We ran r²SCAN+U on K₃CdNp₂O₉ [#156] and found that its Np–O nearest-neighbor distance is 1.96 Å, its Cd–O nearest-neighbor distance is 2.26 Å and its K–O nearest-neighbor distance is 2.94 Å. We ran r²SCAN+U on Tl2HgNpBr8 [P2/m] and found that its Hg–Br nearest-neighbor distance is 2.46 Å, its Np–Br nearest-neighbor distance is 2.77 Å and its Tl–Br nearest-neighbor distance is 3.21 Å.